First-principles data

According to DFT-HSE06, substitutional indium on the magnesium site (next to 8 Mg) in Mg14YSc (space group P4/mmm) (doped with 7.14% indium) has a density of states within about 0.4 eV of the Fermi level of 0.420 states/eV per atom.
At the TM level, Ru2Ni3CuAl6 (space group P4mm) shows a density of states within about 0.4 eV of the Fermi level of 0.424 states/eV per atom.
According to DFT-PBEsol, a neutral S vacancy (site 2 of 2) in Y8SiSe3S4 (space group R-3m) (32-atom cell) has a density of states within about 0.4 eV of the Fermi level of 0.399 states/eV per atom.
According to BEEF-vdW, substitutional zinc on the silicon site in CaNi3Si2 (space group P6/mmm) (site fraction 1/12) has a density of states within about 0.4 eV of the Fermi level of 0.547 states/eV per atom.
At the DFT (LDA) level, substitutional chlorine on the selenium site (site 4 of 4) in Ta2CrSe4Te2 (space group P3m1) (doped with 25% chlorine) (remark: not the ground state; doubtful) shows a density of states within about 0.4 eV of the Fermi level of 0.448 states/eV per atom.
At the DFT-PBEsol level, the TiCu2 (010) surface (space group Cmcm) (film 9.0 angstroms in thickness) shows a density of states within about 0.4 eV of the Fermi level of 0.693 states/eV per atom.
At the DFT-PBEsol level, Hf2Al (space group P63/mmc) shows a density of states within about 0.4 eV of the Fermi level of 0.862 states/eV per atom, a shear modulus (Hill average) of 63.76 GPa, a Young's modulus (Hill average) of 162.3 GPa, an elastic constant C11 of 208.6 GPa, an elastic constant C12 of 105.7 GPa and an elastic constant C13 of 54.54 GPa.
At the TM level, a neutral oxygen interstitial defect in AuHf (space group P4/nmm) (32 atoms/cell) shows a density of states within about 0.4 eV of the Fermi level of 0.463 states/eV per atom.
According to DFT-PBEsol, TaMo3 (space group P-1) has a density of states within about 0.4 eV of the Fermi level of 0.496 states/eV per atom.
At the r2SCAN+SOC level, Sc substituting for Zr (8-fold site) in Zr5Ge4 (space group P63/mcm) (1 in 20) shows a density of states within about 0.4 eV of the Fermi level of 0.532 states/eV per atom.
According to DFT-PBEsol, Ir3Fe2Ni2 (space group Cmcm) has a density of states within about 0.4 eV of the Fermi level of 1.059 states/eV per atom, a spin polarisation near the Fermi level of 8.43 %, a shear modulus (Hill average) of 146.3 GPa, a Young's modulus (Hill average) of 370.9 GPa, a largest spin moment on one atom of 2.473 μB and an energy of mixing from Ir3Ni4 and Ir3Fe4 in the I4/mmm structure of -54.14 meV/atom.
At the DFT-r2SCAN level, a neutral native gold interstitial in Au6CuInSn8 (space group P-3m1) (48 atoms/cell) shows a density of states within about 0.4 eV of the Fermi level of 0.340 states/eV per atom.
According to DFT-HSE06, a neutral vacancy on the arsenic sublattice in ScNi4As2 (space group P42/mnm) (28 atoms/cell) has a density of states within about 0.4 eV of the Fermi level of 0.489 states/eV per atom.
According to DFT-HSE06, substitutional manganese on the magnesium site (next to 5 Au, 3 In and 6 Mg) in Mg4Au3In (space group R-3m) (doped with 6.25% manganese) has a density of states within about 0.4 eV of the Fermi level of 0.265 states/eV per atom, a spin polarisation near the Fermi level of -8.28 %, a net spin moment of the cell of 3.971 μB and a largest spin moment on one atom of 4.443 μB.
At the r2SCAN+rVV10 level, Nb substituting for Au in beta-Ti3Au (space group Pm-3n) (1 in 8) shows a density of states within about 0.4 eV of the Fermi level of 1.136 states/eV per atom.
According to DFT-HSE06, Nb5W4Al (space group P4/mmm) has a density of states within about 0.4 eV of the Fermi level of 0.472 states/eV per atom.
According to BEEF-vdW, substitutional arsenic on the antimony site in skutterudite SrRu4Sb12 (site fraction 1/24) has a density of states within about 0.4 eV of the Fermi level of 0.635 states/eV per atom.
At the DFT-HSE06 level, a neutral vacancy on the tantalum sublattice (site 3 of 5) in Ta5Nb3C2N2 (space group P3m1) (48 atoms/cell) shows a density of states within about 0.4 eV of the Fermi level of 0.323 states/eV per atom.
According to DFT-HSE06, a neutral boron interstitial defect in TaNiP (space group Pnma) (24 atoms/cell) has a density of states within about 0.4 eV of the Fermi level of 0.250 states/eV per atom.
At the DFT-PBEsol level, a neutral vacancy on the germanium sublattice in Ti4Co7Ge6 (space group Im-3m) (34 atoms/cell) shows a density of states within about 0.4 eV of the Fermi level of 0.689 states/eV per atom.
At the DFT-HSE06 level, substitutional germanium on the oxygen site (next to 2 Mg and 2 Mo) in Mg2Mo3O8 (space group P63mc) (site fraction 1/16) (remark: doubtful: the cell's symmetry or starting geometry may have kept it from a lower structure) shows a density of states within about 0.4 eV of the Fermi level of 0.172 states/eV per atom.
According to rev-vdW-DF2, substitutional indium on the silver site in Ru2NiAg (space group Cmmm) (site fraction 1/9) has a density of states within about 0.4 eV of the Fermi level of 1.444 states/eV per atom.
According to r2SCAN+SOC, a neutral N interstitial in Ta2PdC (space group R-3m) (28-atom cell) has a density of states within about 0.4 eV of the Fermi level of 0.477 states/eV per atom.
At the rev-vdW-DF2 level, substitutional hafnium on the zirconium site in ZrTiN (space group Pmmn) (doped with 12.5% hafnium) shows a density of states within about 0.4 eV of the Fermi level of 0.706 states/eV per atom.